DFT results

orthorhombic IrAlSi [Pmn2_1, #31] by r2SCAN meta-GGA => ε′(633 nm) 11, imaginary part of the relative permittivity at 633 nm 9.2
K2SrCu(NO2)6 [Fmmm] by r2SCAN+U => net magnetization 0.00 μB/atom
monoclinic CaPt3In6 [P2_1/m, #11] by r2SCAN meta-GGA => calcium electric field gradient (V_zz) 2.85 ×10²¹ V/m², asymmetry parameter η of the Ca EFG tensor 0.22, Ca NQCC (absolute value) 2.81 MHz, highest ν_NQR(Ca) 0.599 MHz
orthorhombic Sb(SO4)F3 [P2_12_12_1, #19] by r2SCAN+rVV10 => m_h* along a 8.0 m₀, m*_h,b 11 m₀, hole effective mass along c 33 m₀
orthorhombic La2RhPtSi4 [Amm2, #38] by r2SCAN meta-GGA => ρλ along the worst axis 24.1 ×10⁻¹⁶ Ω m², spin polarisation of the current 27 %
monoclinic La4Bi3N2 [C2/m, #12] by r2SCAN+rVV10 => elastic stiffness C44 30.1 GPa, elastic stiffness C55 20.1 GPa, elastic stiffness C66 35.9 GPa, elastic stiffness C15 15.0 GPa, elastic stiffness C25 16.0 GPa, elastic stiffness C35 17.6 GPa
hexagonal Sc3Zr3In [P6_3/m, #176] by r2SCAN meta-GGA => Zr NQCC (absolute value) 14.5 MHz, highest ν_NQR(Zr) 4.34 MHz, indium electric field gradient (V_zz) 1.88 ×10²¹ V/m², asymmetry parameter η of the In EFG tensor 0.07, In NQCC (absolute value) 35.1 MHz, highest ν_NQR(In) 5.85 MHz
tetragonal La4GaGe2 [I-42d, #122] by r2SCAN meta-GGA => interband imaginary permittivity ε″ at 0.5 eV 43, interband imaginary permittivity ε″ at 0.75 eV 36, interband imaginary permittivity ε″ at 1 eV 29, interband imaginary permittivity ε″ at 1.25 eV 24, interband imaginary permittivity ε″ at 1.5 eV 20, interband imaginary permittivity ε″ at 2 eV 16